Relaxed structures from a DFT study of an In vacancy near the interface of Al2O3 on In-terminated InP(001)

They can include metastable forms and reference structures, such as a clean host or a free molecule. Learned potentials proposed many of the starting structures, and made any amorphous part.

A periodic cell (Al58H2In55O98P48, net moment 1 μB), relaxed in r2SCAN:
261
Lattice="11.8136 0 0 0 11.8136 0 0.3338 0.4991 31.6408" pbc="T T T"
In 0.506 0.143 0.058
In 8.966 3.083 0.143
O 7.9 10.861 0.105
In 2.746 3.332 0.233
In 11.503 6.305 0.157
In 6.074 0.04 0.446
In 8.926 9.236 0.913
In 2.923 9.081 0.962
P 4.531 4.743 1.567
P 7.431 1.776 1.716
P 10.298 4.644 1.698
P 1.561 1.7 1.819
P 1.37 7.397 1.847
P 7.323 7.475 1.763
P 10.665 10.77 1.869
P 4.552 10.607 2.03
In 8.99 0.296 3.227
In 11.834 3.177 3.199
In 5.919 3.267 3.175
In 3.081 6.062 3.241
In 8.857 6.079 3.268
In 0.067 9.096 3.337
In 2.991 0.304 3.403
In 5.985 8.967 3.383
P 1.581 4.58 4.701
P 10.393 7.547 4.736
P 7.533 10.535 4.698
P 4.575 1.741 4.764
P 10.405 1.744 4.783
P 7.419 4.613 4.779
P 4.459 7.545 4.82
P 1.588 10.523 4.832
In 6.038 0.182 6.208
In 0.115 6.08 6.192
In 8.961 9.053 6.236
In 0.065 0.213 6.25
In 3.04 3.143 6.252
In 8.926 3.169 6.284
In 5.985 6.09 6.291
In 3.042 9.048 6.328
P 7.494 1.631 7.746
P 1.585 1.654 7.74
P 10.475 4.619 7.724
P 1.559 7.524 7.747
P 7.494 7.58 7.738
P 4.576 10.525 7.734
P 10.438 10.506 7.732
P 4.511 4.597 7.756
In 3.054 0.146 9.217
In 8.977 0.157 9.243
In 0.124 3.136 9.243
In 5.999 3.104 9.215
In 9.028 6.122 9.2
In 11.901 9.011 9.227
In 3.036 6.048 9.25
In 6.033 9.048 9.253
P 7.552 4.596 10.611
P 4.531 1.615 10.698
P 10.517 1.59 10.71
P 4.525 7.541 10.689
P 1.569 10.476 10.695
P 1.574 4.6 10.792
P 10.471 7.551 10.771
P 7.542 10.479 10.756
In 9.027 3.123 12.088
In 6.095 6.075 12.084
In 3.028 3.024 12.217
In 3.004 8.973 12.184
In 6.04 11.982 12.183
In 0.141 6.121 12.321
In 9.067 9.069 12.312
In 11.886 11.848 12.28
P 4.681 4.494 13.497
P 7.592 1.664 13.577
P 4.531 10.426 13.564
P 10.472 4.534 13.682
P 7.491 7.533 13.657
P 1.6 1.504 13.762
P 1.676 7.533 13.868
P 10.633 10.32 13.898
In 3.416 6.035 15.008
In 9.018 11.917 15.009
In 6.133 3.132 15.06
In 8.933 5.983 15.095
In 5.901 8.953 15.125
In 11.859 2.992 15.183
In 3.165 11.801 15.185
In 0.894 8.609 16.151
P 1.948 4.323 16.307
P 4.888 1.372 16.413
P 7.278 10.704 16.412
P 10.371 7.613 16.489
P 10.353 1.567 16.692
P 7.467 4.591 16.687
P 4.345 7.67 16.685
P 1.976 10.695 17.341
In 8.793 9.147 17.591
In 3.169 2.537 17.689
In 6.227 6.511 17.857
In 8.845 3.001 18.192
O 1.103 7.589 18.182
In 0.192 0.455 18.28
In 1.612 5.612 18.323
In 6.137 12.088 18.41
O 7.298 8.095 18.641
O 2.818 10.316 18.649
O 1.463 2.03 18.827
O 7.752 1.425 19.167
O 4.387 3.321 19.161
H 9.636 4.002 19.353
O 8.467 10.314 19.392
O 4.218 0.746 19.639
O 3.271 5.943 19.641
Al 0.675 8.255 19.712
O 5.543 10.286 19.745
O 0.698 4.612 19.937
O 5.984 5.874 19.916
O 11.048 9.231 19.889
Al 7.024 9.313 19.903
Al 4.583 4.813 19.977
Al 3.853 10.884 20.051
O 11.473 11.698 20.212
Al 1.073 2.909 20.281
Al 9.939 10.712 20.341
Al 4.317 2.21 20.735
O 11.701 7.076 20.823
O 2.146 8.357 20.794
Al 7.866 1.447 20.969
O 11.323 2.489 20.974
O 6.157 2.185 21.133
Al 3.006 6.865 21.109
O 2.554 2.931 21.245
O 9.433 0.523 21.342
Al 0.359 5.526 21.395
O 7.038 8.293 21.399
Al 6.133 6.738 21.487
O 4.69 4.053 21.576
Al 10.737 8.434 21.585
O 8.421 3.102 21.705
O 9.413 9.694 21.71
O 2.987 10.677 21.687
Al 11.268 0.831 21.816
Al 10.157 3.288 22.1
Al 6.602 3.699 22.129
O 2.048 5.69 22.091
O 4.461 6.94 22.053
O 7.21 11.963 22.139
O 4.188 1.093 22.307
O 10.797 4.938 22.346
Al 2.029 9.293 22.37
O 1.146 0.941 22.52
O 6.825 5.481 22.538
Al 2.997 4.103 22.57
O 9.679 7.449 22.637
O 12.045 9.168 22.587
Al 8.289 8.656 22.728
Al 5.85 1.062 22.815
Al 2.731 12.075 22.941
Al 8.851 11.54 23.013
O 10.742 11.54 23.248
O 10.889 2.346 23.415
O 6.358 2.701 23.574
Al 10.116 6.063 23.617
O 2.755 8.136 23.581
O 1.518 3.772 23.719
Al 0.976 2.071 23.932
O 4.061 4.774 23.851
Al 3.712 6.595 23.935
O 8.41 10.046 23.921
Al 11.725 10.31 23.941
O 8.71 1.173 24.131
O 7.494 7.758 24.063
O 1.781 10.425 24.063
Al 7.087 6.07 24.244
O 8.815 5.243 24.432
O 2.707 1.242 24.494
O 11.612 6.403 24.528
O 6.047 0.459 24.587
Al 7.211 1.779 24.797
Al 1.08 5.153 24.827
O 5.217 6.907 24.794
Al 10.195 1.677 25.061
Al 2.342 9.012 25.08
Al 4.953 4.509 25.344
O 2.509 6.033 25.312
Al 8.084 8.995 25.329
O 11.989 1.47 25.384
O 6.675 4.791 25.4
O 10.944 9.622 25.358
O 6.292 9.611 25.609
O 9.387 7.646 25.741
Al 11.293 7.818 25.823
O 10.125 3.365 25.947
Al 8.422 4.171 25.881
Al 3.608 1.384 26.025
Al 5.343 8.196 26.022
O 4.537 2.944 26.101
Al 6.006 11.28 26.062
O 7.727 2.544 26.238
O 1.192 8.378 26.246
O 3.655 8.804 26.213
O 0.973 4.325 26.406
O 9.657 0.509 26.458
O 4.489 11.827 26.744
O 4.425 5.328 26.938
O 8.545 9.77 26.908
Al 10.213 10.568 26.855
Al 0.682 1.017 26.971
Al 2.556 5.122 27.102
Al 11.345 3.633 27.213
O 11.057 6.585 27.159
Al 9.286 6.684 27.218
O 6.543 7.465 27.179
O 11.998 11.212 27.202
O 2.326 1.458 27.285
O 8.599 5.089 27.418
O 6.868 12.129 27.402
Al 8.365 1.324 27.576
Al 2.546 8.15 27.621
Al 4.749 3.658 27.858
O 11.477 2.037 28.017
O 1.883 6.492 28.032
Al 5.52 6.34 28.186
O 3.008 3.825 28.327
Al 7.644 8.896 28.261
O 4.138 7.609 28.378
O 10.785 9.446 28.388
Al 12.054 6.181 28.523
Al 5.341 12.202 28.543
O 4.83 2.103 28.617
O 6.112 4.642 28.571
O 6.075 9.695 28.621
O 8.531 2.712 28.736
O 8.814 7.503 28.653
Al 0.372 10.403 28.735
O 11.652 4.474 28.788
O 1.969 9.564 28.766
Al 3.012 1.943 28.92
Al 7.839 4.284 28.885
O 9.179 12.157 29.015
O 3.646 11.968 29.334
Al 10.624 1.264 29.402
Al 5.121 8.556 29.51
Al 10.001 8.427 29.669
O 11.457 7.14 29.791
O 8.468 9.574 29.761
O 6.026 7.072 29.883
Al 2.98 10.508 29.929
O 11.768 11.748 29.866
Al 8.027 11.239 29.993
O 6.42 12.05 30.021
O 1.699 2.182 30.125
Al 0.54 3.533 30.157
O 8.077 4.853 30.594
O 10.879 2.528 30.701
O 4.108 9.349 30.656
H 4.244 3.079 30.815
O 1.263 4.771 31.183
O 10.369 8.462 31.422
O 2.07 10.817 31.393
In 6.748 6.232 31.622

A periodic cell (Al58H2In55O98P48, charge +3), relaxed in HSE06:
261
Lattice="11.8136 0 0 0 11.8136 0 0.3338 0.4991 31.6408" pbc="T T T"
In 6.414 5.715 0
In 0.509 0.126 0.063
O 7.888 10.835 0.115
In 8.968 3.072 0.155
In 2.736 3.327 0.232
In 11.49 6.309 0.168
In 6.074 0.02 0.446
In 8.921 9.223 0.911
In 2.923 9.076 0.961
P 4.52 4.736 1.564
P 7.42 1.766 1.707
P 10.291 4.645 1.698
P 1.546 1.7 1.814
P 1.36 7.405 1.844
P 7.317 7.47 1.767
P 10.649 10.767 1.862
P 4.542 10.609 2.028
In 5.905 3.259 3.137
In 8.974 0.297 3.192
In 11.824 3.184 3.168
In 3.065 6.064 3.205
In 8.849 6.079 3.244
In 0.053 9.099 3.305
In 2.98 0.311 3.368
In 5.975 8.971 3.351
P 4.549 1.756 4.734
P 10.381 1.757 4.745
P 1.554 4.604 4.676
P 7.394 4.62 4.741
P 10.371 7.565 4.71
P 7.508 10.552 4.672
P 4.431 7.561 4.78
P 1.561 10.542 4.794
In 6.016 0.209 6.141
In 0.086 6.104 6.134
In 11.851 0.232 6.172
In 3.013 3.165 6.184
In 8.898 3.183 6.209
In 5.955 6.107 6.205
In 8.939 9.075 6.171
In 3.015 9.072 6.251
P 1.542 1.683 7.672
P 7.458 1.667 7.697
P 4.487 4.623 7.69
P 10.425 4.647 7.664
P 1.526 7.567 7.693
P 7.452 7.605 7.664
P 10.398 10.55 7.677
P 4.535 10.562 7.669
In 3.024 0.198 9.104
In 5.979 3.158 9.126
In 11.877 3.152 9.126
In 3.007 6.08 9.128
In 8.95 6.132 9.091
In 5.998 9.085 9.126
In 11.87 9.069 9.12
In 8.94 0.202 9.154
P 4.498 1.671 10.614
P 7.498 4.64 10.592
P 4.517 7.559 10.587
P 10.406 7.586 10.636
P 1.534 10.549 10.611
P 10.435 1.668 10.652
P 1.542 4.616 10.655
P 7.465 10.534 10.665
In 6.04 6.131 12.017
In 3.006 9.015 11.973
In 6.002 0.252 12.072
In 2.992 3.082 12.069
In 8.966 3.184 12.062
In 11.865 6.097 12.079
In 8.959 9.061 12.103
In 11.898 12 12.124
P 4.597 4.577 13.483
P 4.435 10.505 13.465
P 7.503 1.734 13.568
P 10.438 4.62 13.626
P 7.496 7.525 13.635
P 1.499 7.669 13.587
P 10.415 10.522 13.631
P 1.555 1.652 13.675
In 2.819 5.854 14.603
In 6.269 9.412 14.717
In 8.969 0.262 15.042
In 5.931 3.078 15.049
In 3.007 11.867 15.046
In 11.796 3.078 15.126
In 9.074 6.133 15.145
In 11.741 8.985 15.182
P 4.746 1.3 16.437
P 1.831 4.461 16.43
P 7.542 4.497 16.531
P 7.359 10.741 16.501
P 1.439 10.533 16.64
P 10.437 1.586 16.69
P 10.555 7.401 16.797
In 8.896 9.09 17.55
In 3.155 2.639 17.701
P 2.765 9.163 17.837
In 8.886 2.915 18.187
In 6.969 6.145 18.233
In 0.295 0.392 18.277
In 1.537 5.833 18.426
O 1.589 8.07 18.379
In 6.087 0.318 18.503
O 7.27 8.087 18.567
O 1.473 2.038 18.793
O 2.94 10.095 19.087
O 7.767 1.397 19.169
O 4.386 3.37 19.165
H 9.449 4.109 19.3
O 8.572 10.233 19.34
O 4.283 0.725 19.726
O 3.277 6.04 19.677
O 5.686 10.325 19.818
O 0.713 4.641 19.921
Al 0.823 8.458 19.942
Al 7.125 9.292 19.913
Al 4.541 4.842 20.039
O 6.014 5.837 20.01
O 11.136 9.29 19.969
O 11.493 11.75 20.172
Al 1.086 2.918 20.272
Al 4.022 10.879 20.306
Al 9.979 10.725 20.367
Al 4.352 2.251 20.787
O 11.801 7.096 20.757
Al 7.895 1.455 20.996
O 11.343 2.509 20.97
O 2.237 8.39 21.009
O 6.203 2.242 21.111
O 2.556 2.939 21.242
Al 3.034 6.868 21.238
O 9.457 0.5 21.337
Al 0.379 5.537 21.414
O 7.103 8.236 21.37
O 4.665 4.049 21.608
Al 6.161 6.729 21.603
Al 10.765 8.436 21.618
O 8.473 3.098 21.709
O 9.41 9.66 21.687
Al 11.294 0.853 21.861
O 3.123 10.677 21.892
Al 10.198 3.294 22.133
O 2.053 5.664 22.115
O 4.504 6.923 22.117
O 7.229 11.978 22.138
Al 6.668 3.68 22.172
O 4.238 1.148 22.331
O 10.82 4.952 22.356
O 1.186 0.931 22.541
Al 2.994 4.09 22.623
O 6.856 5.444 22.584
O 9.726 7.425 22.637
O 0.267 9.145 22.617
Al 2.094 9.311 22.567
Al 8.326 8.626 22.74
Al 5.89 1.05 22.874
Al 8.875 11.522 23.033
Al 2.791 12.137 22.986
O 10.768 11.489 23.221
O 10.919 2.294 23.401
O 6.42 2.663 23.59
Al 10.132 6.062 23.674
O 2.796 8.1 23.703
O 1.524 3.754 23.753
O 4.07 4.761 23.9
O 8.429 10.014 23.913
Al 0.992 2.05 23.971
O 7.506 7.725 24.039
Al 11.725 10.276 23.988
O 8.747 1.144 24.143
Al 3.724 6.566 24.076
O 1.759 10.36 24.163
Al 7.11 6.043 24.303
O 2.73 1.243 24.528
O 8.831 5.215 24.454
O 6.087 0.424 24.605
O 11.634 6.382 24.565
Al 7.252 1.738 24.834
Al 1.086 5.126 24.887
O 5.253 6.88 24.866
Al 10.205 1.654 25.112
Al 2.34 8.978 25.196
Al 8.091 8.971 25.34
O 11.994 1.429 25.399
Al 4.969 4.487 25.4
O 6.694 4.748 25.425
O 2.516 5.995 25.381
O 10.941 9.585 25.389
O 6.301 9.577 25.618
O 9.384 7.601 25.741
Al 8.444 4.143 25.914
Al 11.298 7.795 25.876
O 10.152 3.346 25.952
Al 3.62 1.374 26.079
O 4.554 2.922 26.135
Al 5.351 8.181 26.099
Al 6.02 11.246 26.093
O 7.768 2.513 26.257
O 1.186 8.338 26.329
O 3.662 8.769 26.299
O 0.98 4.293 26.449
O 9.661 0.482 26.481
O 4.502 11.805 26.75
O 8.549 9.737 26.914
Al 10.214 10.542 26.897
Al 0.679 0.992 27.001
O 4.434 5.299 26.982
Al 11.345 3.613 27.249
Al 2.561 5.088 27.163
O 11.049 6.557 27.187
Al 9.281 6.661 27.241
O 6.555 7.436 27.223
O 12 11.188 27.225
O 2.323 1.436 27.308
O 8.608 5.061 27.443
O 6.875 12.112 27.417
Al 8.373 1.3 27.611
Al 2.547 8.107 27.706
Al 4.756 3.635 27.902
O 11.47 2.014 28.034
O 1.881 6.452 28.09
Al 5.531 6.315 28.238
Al 7.643 8.869 28.277
O 3.017 3.792 28.363
O 4.142 7.563 28.436
O 10.78 9.435 28.41
O 4.83 2.075 28.639
O 6.119 4.619 28.61
Al 12.044 6.155 28.556
O 6.066 9.668 28.613
Al 5.344 12.179 28.562
O 8.817 7.486 28.668
O 8.538 2.692 28.757
O 11.644 4.45 28.817
O 1.963 9.538 28.809
Al 0.371 10.385 28.763
Al 3.012 1.918 28.947
Al 7.844 4.26 28.916
O 9.181 12.137 29.035
O 3.648 11.946 29.337
Al 10.622 1.247 29.426
Al 5.131 8.54 29.535
Al 9.996 8.411 29.683
O 11.452 7.126 29.812
O 8.459 9.555 29.768
O 6.044 7.065 29.916
Al 2.985 10.494 29.945
O 11.764 11.732 29.887
Al 8.023 11.217 30.004
O 6.419 12.024 30.034
O 1.688 2.155 30.14
Al 0.535 3.509 30.184
O 8.071 4.83 30.625
O 10.868 2.514 30.722
O 4.116 9.342 30.673
H 4.234 3.065 30.828
O 1.258 4.745 31.205
O 10.359 8.448 31.433
O 2.082 10.818 31.407

A periodic cell (Al58H2In55O98P48, charge +3), relaxed in HSE06:
261
Lattice="11.8136 0 0 0 11.8136 0 0.3338 0.4991 31.6408" pbc="T T T"
In 6.431 5.702 0.004
In 0.517 0.12 0.055
O 7.898 10.823 0.106
In 8.987 3.066 0.166
In 2.748 3.325 0.243
In 11.503 6.304 0.174
In 6.09 0.013 0.442
In 8.933 9.215 0.91
In 2.93 9.077 0.958
P 4.523 4.741 1.569
P 7.424 1.764 1.708
P 10.298 4.647 1.704
P 1.541 1.7 1.812
P 1.365 7.41 1.847
P 7.318 7.472 1.767
P 10.651 10.77 1.861
P 4.545 10.614 2.023
In 5.905 3.258 3.141
In 8.976 0.298 3.2
In 11.824 3.184 3.179
In 3.067 6.072 3.216
In 8.848 6.082 3.249
In 0.052 9.102 3.309
In 2.981 0.316 3.366
In 5.97 8.974 3.355
P 4.539 1.765 4.737
P 1.545 4.615 4.682
P 7.383 4.631 4.742
P 10.362 7.575 4.713
P 7.497 10.562 4.676
P 10.371 1.767 4.756
P 4.423 7.576 4.794
P 1.558 10.552 4.791
In 0.072 6.115 6.144
In 6.003 0.22 6.15
In 11.847 0.238 6.173
In 3.006 3.181 6.191
In 8.881 3.198 6.22
In 5.946 6.114 6.218
In 8.921 9.081 6.176
In 3 9.091 6.266
P 1.528 1.699 7.672
P 7.429 1.692 7.707
P 4.47 4.64 7.703
P 10.396 4.674 7.675
P 1.5 7.59 7.702
P 7.436 7.618 7.676
P 4.517 10.586 7.686
P 10.383 10.561 7.671
In 3.018 0.243 9.124
In 8.926 0.22 9.138
In 11.853 3.167 9.114
In 2.997 6.118 9.135
In 8.927 6.155 9.129
In 5.965 9.088 9.137
In 11.817 9.068 9.137
In 5.953 3.178 9.159
P 10.398 1.699 10.644
P 1.498 4.65 10.627
P 7.459 4.673 10.622
P 4.494 7.58 10.614
P 7.46 10.549 10.642
P 1.501 10.572 10.588
P 4.465 1.712 10.671
P 10.36 7.616 10.696
In 2.942 9.042 11.968
In 11.863 0.201 12.078
In 6.02 0.253 12.057
In 2.974 3.216 12.09
In 8.935 3.207 12.074
In 11.846 6.096 12.099
In 6.011 6.155 12.089
In 8.855 9.071 12.163
P 4.489 10.456 13.417
P 1.451 1.732 13.632
P 7.462 1.764 13.576
P 4.503 4.684 13.552
P 1.536 7.604 13.577
P 10.378 10.588 13.645
P 10.364 4.665 13.652
P 7.386 7.608 13.72
In 3.303 0.41 14.636
In 11.517 8.718 14.883
In 5.933 3.204 15.03
In 3.112 6.206 15.007
In 5.847 9.144 15.105
In 8.83 12.045 15.066
In 11.773 3.198 15.164
In 8.921 6.131 15.178
P 4.767 1.344 16.415
P 1.852 4.452 16.394
P 7.282 10.696 16.511
P 7.302 4.681 16.621
P 10.228 1.777 16.655
P 4.307 7.745 16.721
P 10.538 7.412 16.764
In 8.866 9.072 17.551
In 3.114 2.598 17.68
P 2.639 9.115 17.654
In 6.207 6.533 17.96
In 8.604 3.145 18.182
In 1.597 5.712 18.443
O 1.636 7.961 18.355
In 6.154 12.042 18.491
O 7.322 8.097 18.617
In 11.423 1.141 18.714
O 1.459 2.059 18.854
O 3.18 9.901 18.876
O 7.784 1.413 19.15
O 4.341 3.294 19.185
H 9.544 4.048 19.312
O 8.619 10.239 19.353
O 4.302 0.65 19.675
O 3.291 5.959 19.701
O 5.982 5.839 19.941
Al 0.841 8.365 19.906
Al 7.187 9.27 19.947
O 5.744 10.292 19.863
O 0.767 4.605 20.002
Al 4.579 4.774 20.033
O 11.175 9.228 19.973
Al 4.051 10.793 20.233
O 11.538 11.67 20.248
Al 1.189 2.922 20.359
Al 10.022 10.648 20.39
Al 4.386 2.161 20.769
O 11.353 2.421 20.842
O 11.826 7.044 20.777
Al 7.914 1.412 20.98
O 2.261 8.344 20.967
O 6.218 2.173 21.103
Al 3.08 6.833 21.232
O 9.482 0.468 21.339
O 2.627 2.886 21.319
O 7.135 8.204 21.393
Al 0.43 5.517 21.47
Al 6.194 6.683 21.536
O 4.734 4.006 21.609
Al 10.799 8.378 21.623
O 8.485 3.059 21.673
O 9.447 9.602 21.699
O 3.112 10.627 21.806
Al 11.302 0.805 21.934
Al 10.205 3.251 22.064
O 4.546 6.898 22.118
O 7.264 11.932 22.136
Al 6.658 3.646 22.15
O 2.109 5.646 22.154
O 4.271 1.054 22.313
O 10.855 4.886 22.354
O 1.216 0.895 22.534
Al 2.114 9.27 22.525
O 6.886 5.412 22.551
O 9.756 7.372 22.642
O 0.295 9.096 22.627
Al 3.061 4.064 22.651
Al 8.352 8.574 22.75
Al 5.92 0.998 22.865
Al 8.885 11.486 23.04
Al 2.813 12.063 22.969
O 10.78 11.439 23.248
O 10.96 2.233 23.303
O 6.441 2.623 23.57
Al 10.161 6.008 23.67
O 2.83 8.082 23.677
O 1.562 3.724 23.753
O 4.125 4.738 23.901
O 8.451 9.976 23.913
Al 1.066 2.013 23.967
Al 3.764 6.547 24.046
Al 11.76 10.232 23.989
O 8.778 1.13 24.128
O 7.539 7.687 24.059
O 1.809 10.351 24.123
Al 7.138 6.003 24.273
O 8.854 5.173 24.438
O 2.768 1.216 24.506
O 6.126 0.392 24.6
O 11.665 6.341 24.55
Al 7.277 1.718 24.821
Al 1.125 5.1 24.883
O 5.276 6.846 24.872
Al 10.228 1.623 25.104
Al 2.382 8.959 25.169
Al 8.116 8.936 25.343
O 12.017 1.415 25.372
Al 4.999 4.496 25.416
O 6.726 4.726 25.418
O 2.556 5.968 25.365
O 10.974 9.556 25.391
O 6.327 9.552 25.619
O 9.421 7.573 25.741
O 10.186 3.323 25.921
Al 8.471 4.119 25.905
Al 11.329 7.766 25.867
Al 3.65 1.365 26.07
O 4.575 2.919 26.132
Al 5.38 8.154 26.097
Al 6.046 11.221 26.092
O 7.799 2.489 26.245
O 1.222 8.317 26.297
O 3.693 8.756 26.283
O 1.009 4.274 26.444
O 9.685 0.457 26.469
O 4.527 11.793 26.739
O 8.575 9.711 26.91
Al 10.239 10.517 26.893
Al 0.696 0.982 26.986
O 4.461 5.292 26.995
Al 11.366 3.604 27.238
Al 2.587 5.074 27.162
O 11.086 6.536 27.184
Al 9.316 6.64 27.242
O 6.584 7.419 27.228
O 12.025 11.175 27.212
O 2.342 1.428 27.289
O 8.648 5.035 27.435
O 6.897 12.092 27.413
Al 8.396 1.277 27.603
Al 2.574 8.099 27.691
Al 4.78 3.623 27.905
O 11.482 2.001 28.014
O 1.907 6.444 28.08
Al 5.558 6.303 28.245
Al 7.666 8.847 28.275
O 3.04 3.779 28.36
O 4.168 7.559 28.426
O 10.806 9.422 28.406
O 4.848 2.06 28.633
O 6.151 4.603 28.605
Al 12.075 6.142 28.561
O 6.093 9.654 28.614
Al 5.362 12.166 28.556
O 8.572 2.674 28.744
O 8.846 7.466 28.666
O 11.669 4.436 28.809
O 1.984 9.528 28.793
Al 0.393 10.38 28.756
Al 3.027 1.906 28.937
Al 7.876 4.242 28.913
O 9.197 12.118 29.026
O 3.663 11.933 29.323
Al 10.631 1.244 29.415
Al 5.15 8.531 29.535
Al 10.02 8.4 29.682
O 11.476 7.116 29.813
O 8.482 9.538 29.762
O 6.059 7.051 29.919
Al 3.001 10.483 29.936
O 11.777 11.728 29.873
Al 8.037 11.2 29.995
O 6.434 12.014 30.027
O 1.702 2.143 30.127
Al 0.552 3.499 30.182
O 8.091 4.816 30.621
O 10.882 2.507 30.714
O 4.13 9.333 30.669
H 4.241 3.058 30.834
O 1.271 4.739 31.199
O 10.376 8.441 31.433
O 2.089 10.81 31.392
